First-principles data

trigonal RhSrNaF6 [No. 149], La-for-Sr substitution, 16.7% La
functional: DFT (r2SCAN)
a: 5.507 angstrom
lattice parameter c: 5.177 angstrom
avg. dopant–NN distance (6 neighbors): 2.353 angstrom
relative change in volume per atom: 0.253 %

trigonal Ag3Au2La4 [No. 164]
functional: DFT (PBEsol)
a: 5.100 angstrom
lattice parameter c: 9.819 angstrom

rhombohedral Sn4Ni2Pd [No. 166]
functional: DFT (r2SCAN)
a: 4.153 angstrom
lattice parameter c: 26.81 angstrom

cubic IrBaNaH6 [No. 216], Ti-for-Ir substitution, 1 in 4
functional: DFT (r2SCAN)
a: 7.829 angstrom
avg. dopant–NN distance (6 neighbors): 1.851 angstrom
relative change in volume per atom: 1.722 %

ordered As2S1.5Te1.5, Se-for-Te substitution (6-fold site) in a sheet, 1 in 6
functional: DFT (PBEsol)
a: 3.751 angstrom
b-axis length: 6.642 angstrom
out-of-plane distance between the outermost atoms: 6.711 angstrom
avg. dopant–NN distance (6 neighbors): 2.807 angstrom
areal strain based on area per atom: -1.316 %

monoclinic HfTe4 [No. 15], I-for-Te substitution, 1 in 24
functional: DFT (PBEsol)
a: 9.237 angstrom
b-axis length: 9.270 angstrom
lattice parameter c: 7.100 angstrom
avg. dopant–NN distance (3 neighbors): 3.037 angstrom
relative change in volume per atom: 1.315 %

orthorhombic SiO2 [No. 72], vanadium-for-Si substitution (site 2 of 2), 1 in 12
functional: hybrid DFT (HSE06)
a: 5.102 angstrom
b-axis length: 10.91 angstrom
lattice parameter c: 9.030 angstrom
avg. dopant–NN distance (4 neighbors): 1.763 angstrom
relative change in volume per atom: 2.622 %

monoclinic Y2OS2 [No. 14], Se-for-S substitution (5-fold site), 1 in 16
functional: DFT (r2SCAN)
a: 8.317 angstrom
b-axis length: 6.901 angstrom
lattice parameter c: 6.874 angstrom
avg. dopant–NN distance (5 neighbors): 2.880 angstrom
relative change in volume per atom: 0.722 %

orthorhombic MoNa5NO4 [No. 63], P-for-N substitution, 1 in 4
functional: hybrid DFT (HSE06)
a: 9.856 angstrom
b-axis length: 5.917 angstrom
lattice parameter c: 10.61 angstrom
mean distance between the dopant and the closest atom: 2.207 angstrom
relative change in volume per atom: 2.464 %

rhombohedral GaCu2AuSc4 [No. 166], Ag-for-Au substitution, 1 in 4
functional: DFT (r2SCAN)
a: 4.673 angstrom
lattice parameter c: 22.95 angstrom
avg. dopant–NN distance (8 neighbors): 2.884 angstrom
relative change in volume per atom: 0.196 %

monoclinic RuBaO4F [No. 12], Os-for-Ru substitution, 1 in 4
functional: DFT (PBEsol)
a: 10.52 angstrom
b-axis length: 8.269 angstrom
lattice parameter c: 7.372 angstrom
avg. dopant–NN distance (4 neighbors): 1.724 angstrom
relative change in volume per atom: 0.540 %

orthorhombic PtCuCaO4 [No. 74], Sb-for-Cu substitution, 1 in 4
functional: DFT (r2SCAN)
a: 6.065 angstrom
b-axis length: 6.212 angstrom
lattice parameter c: 9.892 angstrom
avg. dopant–NN distance (4 neighbors): 2.275 angstrom
relative change in volume per atom: 4.053 %

cubic AlFe4W [No. 216], Sn-for-Al substitution, 1 in 4
functional: DFT (r2SCAN)
a: 6.759 angstrom
avg. dopant–NN distance (16 neighbors): 2.869 angstrom
relative change in volume per atom: 1.973 %

tetragonal AlGa3Ca [No. 107], Zn-for-Al substitution, 1 in 9
functional: DFT (r2SCAN)
a: 4.322 angstrom
lattice parameter c: 10.74 angstrom
avg. dopant–NN distance (5 neighbors): 2.529 angstrom
relative change in volume per atom: -0.607 %

rhombohedral SnSb2Te4 [No. 166], Ga-for-Sb substitution, 1 in 8
functional: r²SCAN+rVV10
a: 4.299 angstrom
lattice parameter c: 41.87 angstrom
avg. dopant–NN distance (6 neighbors): 2.979 angstrom
relative change in volume per atom: -2.058 %

tetragonal Al3LaSi [No. 107]
functional: DFT (r2SCAN)
a: 4.252 angstrom
lattice parameter c: 11.13 angstrom

rhombohedral GaSc2Y2N5 [No. 160]
functional: DFT (r2SCAN)
a: 3.278 angstrom
lattice parameter c: 39.50 angstrom

orthorhombic Bi2OSF2 [No. 26], Sb-for-Bi substitution (7-fold site), 1 in 8
functional: r²SCAN+D3(BJ)
a: 3.787 angstrom
b-axis length: 7.754 angstrom
lattice parameter c: 7.056 angstrom
avg. dopant–NN distance (7 neighbors): 2.598 angstrom

tetragonal Ag5MgCa4 [No. 123], Sr-for-Ca substitution (8-fold site), 1 in 16
functional: DFT (r2SCAN)
a: 3.622 angstrom
lattice parameter c: 18.19 angstrom
avg. dopant–NN distance (8 neighbors): 3.310 angstrom
relative change in volume per atom: 0.932 %

ZrMoSe3Te [P3m1], Sb substituting for Se (site 2 of 3), 1 in 12
functional: r²SCAN+rVV10
a: 3.563 angstrom
lattice parameter c: 13.25 angstrom
avg. dopant–NN distance (3 neighbors): 2.780 angstrom
relative change in volume per atom: 0.989 %

hexagonal Ni2Fe [No. 189]
functional: DFT (PBEsol)
a: 6.770 angstrom
lattice parameter c: 2.436 angstrom
mass density: 8.926 g/cc
average distance from each atom to its closest neighbor: 2.377 angstrom
minimum nearest-neighbour distance: 2.348 angstrom
observed: Ni2Fe (awaruite, Pm-3m): density = 8.1 g/cm³ (natural mineral, specific gravity, minor Co, S and SiO2)

triclinic RbSb2Se4 [No. 2], As-for-Se substitution (site 3 of 4), 1 in 24
functional: DFT (r2SCAN)
a: 6.746 angstrom
b-axis length: 7.032 angstrom
lattice parameter c: 9.682 angstrom
avg. dopant–NN distance (2 neighbors): 2.596 angstrom
relative change in volume per atom: -0.755 %

rhombohedral ordered Mg0.5Hg0.5F [No. 166]
functional: DFT (r2SCAN)
a: 3.128 angstrom
mass density: 6.379 g/cc
average distance from each atom to its closest neighbor: 2.297 angstrom
mean Hg–neighbor distance (12 nearest neighbors): 3.372 angstrom

rhombohedral NiIrSi4 [No. 166], Sb-for-Si substitution (4-fold site), 1 in 16
functional: DFT (r2SCAN)
a: 3.949 angstrom
lattice parameter c: 19.56 angstrom
avg. dopant–NN distance (4 neighbors): 2.525 angstrom
relative change in volume per atom: 3.639 %

tetragonal AgPt12Mg3 [No. 123], Zn-for-Mg substitution (site 1 of 2), 1 in 6
functional: DFT (r2SCAN)
a: 3.945 angstrom
lattice parameter c: 15.67 angstrom
avg. dopant–NN distance (12 neighbors): 2.762 angstrom
relative change in volume per atom: -0.324 %

orthorhombic Pt6Mg5Ca [No. 65]
functional: DFT (r2SCAN)
a: 4.264 angstrom
b-axis length: 12.82 angstrom
lattice parameter c: 7.143 angstrom

orthorhombic Cu2GeS2Se [No. 44]
functional: DFT (r2SCAN)
a: 3.830 angstrom
b-axis length: 11.26 angstrom
lattice parameter c: 5.379 angstrom

hexagonal SiCo3Ge2 [No. 191]
functional: DFT (r2SCAN)
a: 4.851 angstrom
lattice parameter c: 3.856 angstrom
mass density: 7.398 g/cc
average distance from each atom to its closest neighbor: 2.390 angstrom
mean Si–neighbor distance (6 nearest neighbors): 2.426 angstrom

breyite (CaSiO3)
functional: DFT (r2SCAN)
a: 6.653 angstrom
b-axis length: 6.696 angstrom
lattice parameter c: 9.275 angstrom

tetragonal CuBa4NaC2O10 [No. 121]
functional: hybrid DFT (HSE06)
a: 5.838 angstrom
lattice parameter c: 15.43 angstrom

TiIrP [Pnma]
functional: DFT (r2SCAN)
a: 6.269 angstrom
b-axis length: 3.716 angstrom
lattice parameter c: 7.131 angstrom

MgY8S4 [I4/m]
functional: DFT (PBEsol)
a: 13.02 angstrom
lattice parameter c: 3.821 angstrom
mass density: 4.430 g/cc
average distance from each atom to its closest neighbor: 2.722 angstrom
minimum nearest-neighbour distance: 2.651 angstrom